Computed values

RbPSe3 [P3_121, #152]; r²SCAN+rVV10; electron mass (in the ab plane): 0.64 m_e; electron mass (along c): 0.38 m_e
C30H18N6O4S12 [P-1]; r²SCAN+rVV10; electron mass (at 9° from [10−1]): 30 m_e
Rb2TeI4Br2 [C2/m]; r²SCAN+rVV10; electron mass (along b): 0.27 m_e; electron mass (at 17° from the normal to the ab plane): 0.46 m_e; electron mass (at 17° from a): 0.59 m_e
Rb2USb2Se6 [C2/m]; r²SCAN+rVV10; electron mass (at 6° from a): 17 m_e; electron mass (along b): 34 m_e
N2AsF5 [P1, #1]; r²SCAN+rVV10; electron mass (at 7° from [10−1]): 1.4 m_e; electron mass (at 11° from [111]): 1.8 m_e; electron mass (at 24° from [01−1]): 2.0 m_e
GaAgSr2F8 [C2/m, #12]; DFT-r2SCAN; electron mass (along a): 0.55 m_e; electron mass (normal to the ab plane): 0.75 m_e; electron mass (along b): 0.76 m_e
tetragonal NaNbO3 [P4/mbm]; DFT-r2SCAN; electron mass (in the ab plane): 0.65 m_e; electron mass (along c): 0.30 m_e
tokyoite (Ba2MnV2O9H); r²SCAN+U; electron mass (along b): 2.1 m_e; electron mass (at 3° from c): 46 m_e
Fr2SiS4 [C2/m, #12]; r²SCAN+rVV10; electron mass (along b): 1.5 m_e; electron mass (at 8° from the normal to the bc plane): 1.8 m_e; electron mass (at 8° from c): 6.5 m_e
WSrO4 [P2_1/c, #14]; DFT-r2SCAN; electron mass (at 8° from [10−1]): 1.3 m_e; electron mass (at 7° from [101]): 4.5 m_e; electron mass (along b): 4.6 m_e
RaCa6O17P4 [R-3m, #166]; DFT-r2SCAN; electron mass (in the ab plane): 0.61 m_e; electron mass (along c): 0.56 m_e
U3RaK4O12 [R-3m, #166]; DFT-r2SCAN; electron mass (in the ab plane): 49 m_e
Al2Cs2As2O7 [Imm2, #44]; DFT-r2SCAN; electron mass (along a): 0.58 m_e; electron mass (along b): 1.1 m_e; electron mass (along c): 2.4 m_e
CaGeIrO6 [P-31c, #163]; DFT-r2SCAN; electron mass (in the ab plane): 1.5 m_e; electron mass (along c): 6.8 m_e
Rh2TaLaSb2 [Pmn2_1, #31]; DFT-r2SCAN; electron mass (along b): 0.37 m_e; electron mass (along a): 0.44 m_e; electron mass (along c): 1.2 m_e
CuLiRb2H4 [Fddd, #70]; DFT-r2SCAN; electron mass (along a): 0.34 m_e; electron mass (along b): 0.51 m_e; electron mass (along c): 0.58 m_e